Calculated properties

At the PBE level, LiSbO2 in P4mm (remark: doubtful: it includes the strain energy of another functional's geometry) shows a formation energy of -1.49 eV/atom.
At the PET-OMat-S (machine-learned potential) level, MoSi2-type Au2Al in I4/mmm (-3% uniaxial strain along [001]) (remark: without LO-TO splitting) shows a top zone-centre optical mode of 175 cm⁻¹.
According to PBE, BaPbSn2O6 in Amm2 ((001)-plane biaxial strain: +2%) has a calculated VBM–CBM gap of 0.34 eV.
At the SevenNet-l3i5 (machine-learned potential) level, PdIrGe in P4/nmm shows a c44 of 1.63 GPa and a Poisson's ratio νH in the Hill approximation of 0.439.